First-principles data

PBE run on 4H-SiC, (0001)-plane biaxial strain: +1.5% finished: ΔE vs. the undeformed cell = 8.191 meV/atom, average in-plane stress (σxx + σyy)/2 (tensile > 0) = 8.173 GPa
PBEsol run on V2HfCN2 in P3m1, No. 156 (remark: doubtful: it includes the strain energy of another functional's geometry) finished: formation energy from the elements = -1.11 eV atom⁻¹